| Formula | Method | Remark | Activation energy (E_a) relative to the adsorbed reactant state [eV] |
|---|---|---|---|
| BH2* → BH* + H* on Ru(10-11) | rev-vdW-DF2 | this method missed its lab check | 0.07 |
| the reaction CH3N* → CH3* + N* on Mo(321) | r2SCAN+rVV10//rev-vdW-DF2 | the same calculation in rev-vdW-DF2 missed its lab check | 1.61 |